Computed values

At the rev-vdW-DF2 level, the reaction NH* → H* + N* on Mo/N-terminated β-Mo2N(001) (remark: this method missed its lab check) shows a forward activation barrier from the adsorbed reactant of 1.09 eV.
At the ωB97M-V//ωB97X-D3(BJ) level, gaseous Si(allyl)F2 (name: (allyl)difluorosilicon) (remark: not checked against measurements) shows an AEA (anion rearranges) of 1.66 eV.
At the r2SCAN-D4//ωB97X-D3(BJ) level, the gas-phase dissociative electron attachment e⁻ + Sn(acac)2 → Sn(acac)⁻ + acac (acac: acetylacetonato) (remark: not checked against measurements; a ground state's spin is unsure) shows a 0 K thermochemical limit for the reaction of 2.92 eV.
According to HSE, oxygen vacancy (V_O) close to the interface between amorphous HfO2 and amorphous InGa3Zn2O8 (d = 1.0 Å from interface 1 into a-HfO2, local coordination 3 × Hf) (remark: one site in one model) has a net spin polarization N↑ − N↓ in charge state 0 of 0.00 μ_B and a d(Hf–Hf), shortest across the vacancy in the 0 charge state of 3.26 Å.
At the GGA-PBEsol level, the band of the Ge-H stretch of GeH bonded to three Si (one mode per cell) at the reacting site after the step Cl* + H* → HCl(g) (with one atom from each of two neighbouring top atoms that aren't dimerised (SiH-Cl and GeH-H); each site atom also has an outer H) on Si(001)-2×1 with all other surface sites capped by H (computational cell 2.4 nm² in area) (remark: the product may have lower forms) shows a mean internuclear distance r of the bonds taking part in the stretch of 1.546 Å.
According to rev-vdW-DF2, an antiparallel bilayer of BN in Ab Cb stacking (stacking written from the bottom layer up, anion sites capitalized) (remark: not checked against measurements) has an interlayer shear mode frequency in the rigid-layer approximation of 26.6 cm-1 and an interlayer breathing frequency ωLB in the rigid-layer model of 84.2 cm-1.
According to r2SCAN+rVV10, a surface Mo atom (bonded to O and 10 Mo, and to N of the adsorbate; 1.0 Å below the adsorbate-free surface's top heavy atom) beside the adsorbed product of the step SiMe3(NMe2) → SiMe3* + NMe2* on Mo(110), with half a layer of O in threefold hollows (2×1) (coverage 0.89 per nm²) (remark: the product may have lower forms) has a Mo–O bond length of 2.06 Å, a smallest bond length d(Mo–Mo) of 2.59 Å, a longest Mo–Mo bond of 3.23 Å and a substrate–adsorbate bond distance d(Mo–N) of 2.16 Å.
According to scalar-relativistic r2SCAN, a two-atom system of uncharged Co and Lu in free space (lowest-energy state found, with respect to the isolated atoms) (remark: not checked against measurements; r2SCAN's free Co atom has a configuration that isn't the lowest in CCSD(T)) has an E_int at R = 1.6 Å of 1.293 eV, an E_int at R = 1.8 Å of -1.601 eV and an E_int at R = 2 Å of -2.162 eV.